First-principles data

Formula & Symmetry & System & Theory & Isotropic ¹H hyperfine coupling a [MHz] & Axial ¹H hyperfine coupling b (A∥ = a + 2b) [MHz] & Net spin on the atom (in its Voronoi cell) [electrons] \\
\hline
Si$_{2}$N$_{2}$O & Cmc2$_{1}$, no. 36 & hydrogen–aluminum defect pair (H$_{\mathrm{i}}$–Al$_{\mathrm{Si}}$), charge +1, spin 1/2, about C1 symmetry, nucleus: H with 1 N at 1.03 Å, part of the defect, 3.11 Å from the atom with the most spin & DD-PBE0 on HSE06 geometries & -0.29 & 1.91 & 0.000 \\